DFT results

Within HSE06-D3(BJ)//r2SCAN+rVV10 with a ωB97M-V cluster correction, the reaction O-H* + SnEt4 → O-SnEt3* + C2H6 (first ligand exchange) on α-cristobalite SiO2(101) with a single-silanol surface concentration of 4.9 × 10¹⁴ cm⁻² (1.63 nm² cell) (remark: r2SCAN+rVV10 missed its lab check on barriers) is found to have an activation energy Ea measured from the adsorbed state of 1.21 eV, a transition state energy ETS referenced to the non-interacting reactants of 0.46 eV, a reverse activation energy relative to the adsorbed products of 2.28 eV and an overall kinetic barrier (largest E_later − E_earlier over all pairs of states, counting desorption) of 1.21 eV.